Calculated properties

| crystal | case | method | remark | result |
|---|---|---|---|---|
| α-cristobalite SiO2(101) with 4.9 single silanols per nm² | reaction O-H* + SiH3(NSi2H6) → O-SiH3* + disilazane (first ligand exchange), 1.63 nm² cell | HSE06-D3(BJ)//r2SCAN+rVV10 | not checked against measurements | energy of adsorption before reaction, with negative values for bound states -0.65 eV; net reaction energy including product desorption, from separated reactants to separated products -0.53 eV; reaction energy from separated reactants to adsorbed products, before desorption -1.04 eV; energy cost of desorbing the gaseous product from the surface 0.52 eV |
| Si(110) surface with all other surface sites capped by H | reaction GeH3C4H9(g) → GeH2C4H9* + H* (dissociative adsorption) at two bonded surface atoms (bare Si and bare Si), 1.25 nm² surface cell | HSE06-D3(BJ)//r2SCAN+rVV10 | not checked against measurements | energy of adsorption before reaction, with negative values for bound states -0.81 eV; energy of the product at the best site found, relative to the separated reactants -2.81 eV |